When MoNb10 in No. 12 is calculated with N12, the density of states within about 0.4 eV of the Fermi level is 1.335 states/eV per atom.